First-principles data

Formula; Space group; System; Functional; Isotropic ¹¹B hyperfine coupling constant [MHz]; Axial part b of the boron-11 hyperfine tensor (where A∥ = a + 2b) [MHz]; ¹¹B nuclear quadrupole coupling eQV_zz/h [MHz]; ∫(ρ↑ − ρ↓) dV over the atom's Voronoi cell [electrons]
h-BN; P6_3/mmc, hexagonal; V(B)–H(i), at the measured lattice, charge 0, spin 1, about C2v symmetry, nucleus: B with 3 N at 1.44 to 1.45 Å, 3.7 Å from the atom with the most spin, mean of 2 alike; DD-PBE0 on HSE06 geometries; 4.65; 0.78; 3.72; 0.008